Calculated properties

GeBi$_{4}$Te$_{7}$ (P-3m1), at 3 GPa by AM05 -> electron band mass 0.10 m0; vs measured: GeBi4Te7 (P-3m1): electron mass = 0.27 m_e (298 K, conductivity mass, strongly degenerate n-type, plasma-edge reflectivity)
HfZr$_{2}$TiO$_{8}$ (C222), -1.6% uniaxial strain along [001] by DFT-PBEsol -> calculated lowest direct band-gap energy E$_{dir}$ 3.080 eV